Calculated properties

ZrSOI2 (P-1) / r2SCAN+D3(BJ) / hole effective mass (harmonic mean over directions) 1.354 m_e / energy relative to the composition-weighted average of ZrS₂I₂ and ZrO₂I₂ in their P-1 forms -75.61 meV per atom
AuCuS₄ (P2/c) / TASK / hole effective mass (harmonic mean over directions) 0.494 m_e
BeCd₃Te₂Se₂ (Cmm2) / DFT (LDA) / hole effective mass (harmonic mean over directions) 0.512 m_e / energy relative to the composition-weighted average of BeCd₃Se₄ and BeCd₃Te₄ in their P-43m forms 16.59 meV per atom
rubidium tin trichloride (RbSnCl₃) (Amm2) / MS0 / hole effective mass (harmonic mean over directions) 0.099 m_e
KAlSeTe (I212121) / DFT-PBEsol / hole effective mass (harmonic mean over directions) 0.562 m_e / GH 7.78 GPa / VRH Young's modulus 20.95 GPa / highest phonon frequency at q = 0 for the cell used in the calculation 369.8 cm⁻¹ / polycrystalline Poisson's ratio ν (Hill average) 0.347 / isotropic aggregate VP 3.061 km s⁻¹
In₄SeS₃ (P1) / rev-vdW-DF2 / hole effective mass (harmonic mean over directions) 0.314 m_e / energy relative to the composition-weighted average of InSe and InS in their C2/m forms 4.397 meV per atom
CuAl₂Se₃I (Cm) / mBEEF (remark: doubtful) / hole effective mass (harmonic mean over directions) 1.180 m_e
Pb4CdTe2Se3 (Cm) / DFT-r2SCAN / hole effective mass (harmonic mean over directions) 0.210 m_e
MgS₂C₂O₆F₆ (R-3) / vdW-DF2 (remark: doubtful) / hole effective mass (harmonic mean over directions) 8.890 m_e
ThOHCl (R-3m) / DFT (LDA) / hole effective mass (harmonic mean over directions) 0.909 m_e
Cs₄KH₅ (R-3m) / DFT-r2SCAN (remark: doubtful) / hole effective mass (harmonic mean over directions) 0.786 m_e
BaSr2La4O9 (R3) / DFT-PBEsol (remark: doubtful) / hole effective mass (harmonic mean over directions) 1.850 m_e
vanadyl phosphate (VPO₅) (P4/nmm), 2D sheet, layer number N = 1 / DFT-r2SCAN / hole effective mass (harmonic mean over directions) 1.631 m_e
Li₄SnPbS₄Se₂ (Cm) / DFT-HSE06 / hole effective mass (harmonic mean over directions) 0.844 m_e / energy relative to the composition-weighted average of Li₂SnS₂Se and Li₂PbS₂Se in their Cmc21 forms -0.146 meV per atom
Y₂Ga₃ScN₆ (C2) / BEEF-vdW / hole effective mass (harmonic mean over directions) 0.440 m_e
Cs₂N₃Cl (P4/mbm) / DFT-r2SCAN (remark: doubtful) / hole effective mass (harmonic mean over directions) 2.766 m_e